{"compound": "Al2CaSiN4", "space_group": "P21", "method": "r²SCAN", "enthalpy of formation [eV per atom]": -1.39}
{"compound": "Mo2PtN3", "space_group": "P-6m2", "system": "(11-20) slab", "method": "r²SCAN", "surface energy [J m⁻²]": 2.52}
{"compound": "CuPt-ordered In0.5Ga0.5P", "space_group": "R3m", "system": "carriers: electrons", "method": "full matrix elements in PBEsol, on HSE06's bands", "electron mobility calculated with full electron–phonon matrix elements [cm²/Vs]": 3000}
{"compound": "Ti3Ac4O12", "space_group": "I4/mmm", "system": "(105) slab", "method": "r²SCAN", "remark": "may be polar", "surface energy [J m⁻²]": 1.27}